Calculated properties

crystal & space group & case & theory & remark & result \\
\hline
monoclinic zirconia & - & hydrogen interstitial defect next to the oxygen self-interstitial (H_{i}–O_{i}), charge 0, spin 1/2, about C1 symmetry, nucleus: Zr with 8 O at 2.06 to 2.31 Å, 2.2 Å from the atom with the most spin & r2SCAN on HSE06 geometries & this charge is never the stable one; the isotropic part is numerically unsure by about 3 MHz; the isotropic part lacks core polarization; in a test radical the isotropic part was over 25% off the all-electron value & isotropic hyperfine parameter a for zirconium-91 12.9 MHz \\
non-crystalline In–Ga–Zn oxide with [In]:[Ga]:[Zn] = 2:1:1 & - & O atom (bonded to 1 In, 2 Ga and 1 Zn; 2.79 Å from the defect) at an O vacancy holding one H (charge +1; as H on metal; the missing O was bonded to 2 In and 1 Ga; nearest metals In at 2.1 Å, In at 2.4 Å, Zn at 2.6 Å, Ga at 2.7 Å and Zn at 3.1 Å) & DFT (r2SCAN) & such values missed their lab check; a learned potential made the glass & ¹⁷O NMR quadrupolar coupling parameter C_Q 3.06 MHz; EFG asymmetry parameter η 0.65 \\
lead zirconate (PbZrO3) & Pbam & lead-site cadmium (Cd_{Pb}), 4h position coordinated to 8 O (mean distance 2.73 Å), μi referenced to the elemental phases & rev-vdW-DF2 with HSE06 band edges & not checked against measurements & formation energy ΔEf with the Fermi level at the center of the bandgap 0.75 eV; q minimizing the formation energy E_f(q) at EF = Eg/2 above the VBM 0.00 e \\
reaction RhCp(CO)2* → Rh(CO)2* + (Cp)* on Si-terminated MnP-type RhSi(011) (axes b < a < c) & - & - & rev-vdW-DF2 & this method puts whole depositions too far uphill & energy of reaction with all species adsorbed separately -0.95 eV \\
Hf0.5Zr0.5O2 with the tetragonal P42/nmc structure & - & epitaxially strained to the (001) plane of the polar phase at -1% biaxial strain, in its own lowest-energy orientation, single Hf16Zr16O64 SQS & HSE06 on r2SCAN+rVV10 geometries & not checked against measurements & top of the occupied states relative to that of the polar orthorhombic Pca2_1 film, anion-aligned -0.16 eV; conduction band minimum relative to that of the polar Pca21 film (aligned at the anions) 0.06 eV \\
N-doped amorphous In-Ga-O (one N_O, In:Ga = 2:1) & - & parent site O, CN = 3: Ga 1.83 Å, In 2.11 Å, In 2.19 Å, Fermi level: CBM, references: ½N2, ½O2 & HSE06 (relaxed in HSE06) & a learned potential made the glass; not checked against measurements, and a related check on crystals missed; one site in one model & defect formation energy E^f[X^q] for q = +1 5.55 eV; defect formation energy E^f[X^q] for q = 0 4.62 eV; defect formation energy E^f[X^q] for q = -1 4.23 eV \\
otherwise clean Ge(001)-2×1 & - & reaction PH2* → PH* + H* (decomposition of an adsorbed fragment; the group's H moves to a surface Ge atom that is bonded to its site, and its P atom bonds to a surface Ge atom that is bonded to its site) at neighbouring atoms of two dimers in one row (Ge-PH2 and Ge-H), 2.56 nm² cell & r2SCAN+rVV10 & - & product-state bond length of the newly formed H–Ge bond 1.55 Å; product-state bond length of the newly formed P–Ge bond 2.37 Å \\
amorphous Si3N4, surface groups: 4.3 NH2/nm² + 4.3 NH/nm² & - & reaction N-H* + Ru(EtCp)2 → N-Ru(EtCp)* + EtCpH (Ru(EtCp)2 = bis(ethylcyclopentadienyl)ruthenium) at a full inhibitor layer of hexafluoroacetylacetone (enol) (bound by Hhfac + NH2* → C5HO2F6* + NH3; 1.7 per nm²), surface cell area 1.16 nm² & r2SCAN+rVV10 & one patch of a glass that a learned potential made; the slab has a lower form & qB(reacting N, TS) from Bader charge analysis -1.60 e; qB(reacting H, TS) from Bader charge analysis 0.29 e; qB(reacting Ru, TS) from Bader charge analysis 0.78 e; qB(reacting C, TS) from Bader charge analysis -0.17 e \\
Ruddlesden-Popper Sr3Ti2O7 with 1 Ba for Sr in 2 formula units & - & stress-free, space group Cmmm & DFT-PBEsol & not checked against measurements & lowest Γ-point optical phonon frequency (24-atom cell, no LO-TO splitting) 77 1/cm; highest Γ-point optical phonon frequency (24-atom cell, without LO-TO splitting) 790 1/cm \\
HfO2-covered Si(001) & - & O atom (bonded to 3 Hf at 2.01 to 2.13 Å; 0.1 Å from the defect's centre; 4.3 Å into the amorphous HfO2 from the interface) at an O vacancy (charge +2; 4.2 Å into the amorphous HfO2 from the interface) in a stack & PBEsol ΔSCF on HSE06 geometries & atoms' shifts narrowly missed their lab check; one small model of the interface; includes a wider rearrangement of the stack; atoms move off their sites; the defect has rebonded away from its first site; not converged with the cell's size & change in the same atom's O 1s binding energy on introducing the defect 0.30 eV; O 1s initial-state shift referenced to the same atom without the defect 0.38 eV; core-hole screening contribution to the O 1s shift with respect to the same atom in the absence of the defect -0.08 eV \\
non-crystalline In–Ga–Zn oxide with [In]:[Ga]:[Zn] = 2:1:2 & - & Ga atom (bonded to 5 O; 3.71 Å from the defect) at interstitial H (charge -1; as H on metal; nearest metals Ga at 1.7 Å, Ga at 1.8 Å, In at 2.7 Å, Zn at 3.0 Å and Ga at 3.3 Å) & DFT (r2SCAN) & not checked against measurements; a learned potential made the glass; usually not the lowest form at this charge; without the cell's charged background, about 0.2 eV higher per unit of positive charge; with the core hole its sign may differ & initial-state contribution to the Ga 1s binding energy shift from the average over Ga atoms in the defect-free film -0.05 eV; initial-state contribution to the Ga 1s binding energy shift, referenced to the same atom with no defect present 0.03 eV \\
wet chemical oxidation of the In-Sb bond in InSb (cluster model In(OH)2(H2O)-SbH2) by aqueous H2O2 & - & multistep oxidation in 1 M etchant with 3 extra explicit solvent waters & ωB97M-V/C-PCM//B3LYP-D4 & this method missed its lab check; includes the metal's uptake of water; the metal may hold too few waters & Gibbs free energy of the reactant complex relative to the separated reactants at 25 °C -17.0 kJ mol⁻¹; free energy of activation from the separated reactants to the first transition state at 25 °C (In–O bond formation with 2 hydrogen transfers) 12.8 kJ mol⁻¹; Gibbs free energy of the intermediate (bond intact, new non-water ligand on the metal) relative to the separated reactants at 25 °C -22.6 kJ mol⁻¹; relative free energy of the product complex (PC) at 25 °C, with the sum of the isolated reactants set to zero -298.0 kJ mol⁻¹ \\
vacant O site in a stack of non-crystalline SiO2 between TaN(001) contacts with 4.0×10¹⁴ more O atoms per cm² & - & mixed Si/Ta site (1 Si, 1 Ta), 2.2 Å from the electrode's outermost plane at interface 1, 8.0×10¹³ cm⁻² & DFT-PBEsol & one site in one model & number of electrons donated to the metal gate by the defect, Bader partitioning 0.28 \\
rock salt-type Al0.75Sc0.25N:Ca,Hf (2.08% Ca, 2.08% Hf, relative to all cations) & - & fully relaxed, single Al34Sc12HfCaN48 SQS & DFT (r2SCAN) & not checked against measurements & lattice parameter a 4.209 Å \\
H-adsorbed Si(100) (θ = 6.8 H/nm², clean starting surface: p(2×2), buckled dimers) & - & 1.18 nm² supercell & r2SCAN+rVV10 & - & no. of broken back bonds (whole cell) 0.0 \\
amorphous InGaZnO4 (quenching rate = 270 K/ps) with one O atom replaced by N & - & where the host O had bonds of 1.84, 2.05, 2.14 and 2.18 Å to Ga, Zn, In and Zn, respectively & HISS & a learned potential made the glass; not checked against measurements, and a related check on crystals missed; one site in one model & energy change on filling the oxygen vacancy from ½N2 (charge 0 before and -1 after, Fermi level at the conduction band edge, negative if favourable) -0.87 eV; energy change on filling the oxygen vacancy from ½N2 (charge +2 before and -1 after, Fermi level at the conduction band edge, negative if favourable) -2.60 eV \\
reaction Co(Me-amd)* + H* → Co* + HMe-amd* on Al/Co-terminated CoAl(110) & - & HMe-amd: N,N'-dimethylacetamidine, Me-amd: N,N'-dimethylacetamidinate & rev-vdW-DF2 & the program warned about an electronic state & length of the breaking Co-N bond in the transition state 3.10 Å; N–H distance in the transition state, forming bond 1.34 Å; ν‡ (magnitude of the imaginary frequency, fixed slab) 1001 1/cm; net charge on the adsorbate at the saddle point (Bader partitioning) -0.85 e; ZPE correction to the forward barrier -0.04 eV \\
clean (110)-oriented RuAl surface & - & surface Al atom (bonded to 6 Ru and 2 Al, and to F of the adsorbate; 0.1 Å above the adsorbate-free surface's top heavy atom; one of 2 alike) beside intact adsorbed WF6, at a coverage of 1.00/nm² & r2SCAN on r2SCAN+rVV10 geometries & partly dissociated, with a bond stretched by over 18%; at best metastable, as a reacted form is lower & Al Bader charge (ground state) 1.96 e; Bader atomic charge q(Al) in the core-hole final state, hole charge counted 0.70 e \\
SiO2 on strained Si0.75Ge0.25(001) lattice-matched in plane to Si & - & O atom (bonded to 2 Si at 1.62 to 1.64 Å with an angle of 133°; 3.4 Å from the defect's centre; 3.0 Å into the amorphous SiO2 from the interface) at an O vacancy (charge 0; 0.7 Å into the amorphous SiO2 from the interface) in a stack & HSE06 ΔSCF & atoms' shifts narrowly missed their lab check; one small model of the interface; the alloy is an ordered stand-in & change in the same atom's O 1s binding energy on introducing the defect 0.02 eV \\
wurtzite aluminum nitride & P63mc & nitrogen-site carbon next to aluminum-site germanium (C_{N}–Ge_{Al}), charge state +1, Cs symmetry & PBEsol at r2SCAN's lattice & - & C-Ge bond distance at the defect site 1.881 Å \\
gaseous MgMe2⁻ & - & doublet, anion of: dimethylmagnesium & ωB97X-D3(BJ) & the ion is at best metastable & net atomic charge of magnesium in the Hirshfeld scheme 0.00 e; Hirshfeld fragment charge per coordinated methyl group -0.50 e; net Hirshfeld spin population at the Mg site 0.76; Hirshfeld spin population of each methyl group bound to the central atom 0.12 \\
AlCl4* -> AlCl3* + Cl* on γ-TiAl(110) with Al termination & - & - & harmonic transition-state theory on optB88-vdW//rev-vdW-DF2 & the same calculation in rev-vdW-DF2 missed its lab check on barriers & decadic logarithm of the forward rate coefficient in s⁻¹ at 200 °C 12.2; decadic logarithm of the forward rate coefficient in s⁻¹ at 300 °C 12.2; decadic logarithm of the forward rate coefficient in s⁻¹ at 400 °C 12.3; log10 of the reverse rate constant in s⁻¹ at 300 °C, per site at unit coverages 9.3 \\
titanium disilicide (TiSi2) & Cmcm & random distribution of silicon vacancies, 6.1 defects per 100 lattice sites, i.e. 9% of the Si sublattice & DFT-PBEsol & - & DOS at EF 0.40 states/(eV atom) \\
1T-HfS2 & P-3m1 & Zn on Hf's site & hybrid DFT (HSE06) & a further charge may be stable & most positive stable charge state 0.00 e; lowest stable defect charge state -2 e \\
gaseous P(NMe2) & - & name: (dimethylamido)phosphorus & PBE0-D3(BJ)//ωB97X-D3(BJ) & not checked against measurements & vertical IP 6.92 eV; AIE 6.87 eV; electron affinity (vertical) 0.47 eV; adiabatic electron affinity 0.65 eV; VDE (anion) 0.71 eV \\
Co vacancy on Si-terminated fluorite CoSi2(311) & - & non-reconstructed surface, lowest-γ termination & DFT (r2SCAN) & not checked against measurements; a lower path may exist; a lower form of the defect may exist; may depend on the cell's size; this ideal face wouldn't be stable in equilibrium & magnitude of the imaginary phonon frequency at the diffusion saddle point, along [0-11] 1.8 THz \\
clean copper (111) surface & - & ordered monolayer of the alcohol C8H18O (R-OH → RO* + ½ H2, R = octyl), grafting density 3.64 molecules/nm², 1 per simulation cell & optB88-vdW on rev-vdW-DF2 geometries & not checked against measurements; noisy by about 0.05 eV & substrate work function before coating 5.08 eV \\
interstitial H in amorphous Ga-Zn oxide (Ga:Zn = 5:1) & - & charge -1, with H bonded to Ga at 1.53 Å, Zn at 2.17 Å, and 2.43 Å from the nearest O & DFT (r2SCAN) & a learned potential made the glass; this method's wavenumbers just missed their lab check & maximum harmonic vibrational wavenumber of H 2047 1/cm; net charge on H by Bader partitioning -0.37 e \\
non-crystalline In–Ga–Zn oxide with [In]:[Ga]:[Zn] = 1:2:1 & - & Zn atom (bonded to 5 O; 2.73 Å from the defect) at interstitial H (charge -1; as a hydroxyl; nearest metals Zn at 2.4 Å, Ga at 2.5 Å, Zn at 2.6 Å, Ga at 2.7 Å and Zn at 2.7 Å) & HSE06 on r2SCAN geometries & such values missed their lab check; a learned potential made the glass; it may ionize in a larger cell; metals trap two of the electrons, and in HSE06 such forms are almost never as stable as charge +1 & electric quadrupole interaction constant C_Q(⁶⁷Zn) 16.1 MHz \\
polar orthorhombic Hf0.5Zr0.5O2 with Ge substituting for 9.38% of the cations & - & zero stress, single Zr15Hf14Ge3O64 SQS, homogeneous polarization switching via the tetragonal phase & DFT (LDA) & not checked against measurements & ferroelectric switching barrier 28.6 meV per formula unit; E_reversed − E_initial (dopants fixed in place) 17.8 meV per formula unit; Ps along c (ΔP/2) 44.9 μC/cm2 \\
bare TiN(100) & - & O atom (in C3H5O2; bonded to C, and to Ti of the surface; one of 2 alike) of reacted EtCOOH (split into C3H5O2 (on Ti) and H (on Ti)), coverage 0.86 per nm² & RPBE ΔSCF on r2SCAN+rVV10 geometries & not checked against measurements; other products may be lower & core-level O 1s binding-energy shift (relative to O bonded to C in gaseous EtCOOH, after adding the adsorbate-free surface's work function) -3.45 eV \\
hydrogen–iron neutral-atom pair in isolation & - & lowest electronic state found, relative to the separated-atom limit & scalar-relativistic LDA & not checked against measurements & interaction energy at a separation of 0.25 Å 392.6 eV; interaction energy at a separation of 0.3 Å 257.8 eV; interaction energy at a separation of 0.35 Å 173.5 eV; interaction energy at a separation of 0.4 Å 119.5 eV; interaction energy at a separation of 0.45 Å 84.04 eV; interaction energy at a separation of 0.5 Å 60.24 eV \\